Computed values

Within DFT (PBEsol), the band of the bend of OH bonded to B and Hf (the higher in wavenumber of 2 such; one mode per cell) at the reacting site after the step B-O-H* + HfCl4 → B-O-HfCl3* + HCl (earlier: BCl3 binds at O-H and loses Cl as HCl, then H2O replaces the grafted group's Cl with OH, releasing HCl (twice)) on α-cristobalite SiO2(101) surface with 4.9 single silanol groups per nm² (supercell cross-section 1.6 nm²) (remark: not checked against measurements; the product may have lower forms; rough, from few k-points) is found to have an IR intensity per cell summed over both in-plane directions of 96 km/mol. The band of the skeletal bend at C bonded to Mo and O (mixed with the skeletal bend at Mo bonded to five C and O; the 2nd highest in wavenumber of 4 such; one mode per cell) at the reacting site after the step Mo(CO)6 → Mo(CO)5* + CO on hydroxylated monoclinic HfO2(-111), with 2.3 terminal OH and 2.3 bridging OH per nm² (1.3 nm² cell) was studied in rev-vdW-DF2 (remark: such values missed their lab check in r2SCAN+rVV10; the product may have lower forms), where its harmonic frequency equals 457 cm⁻¹.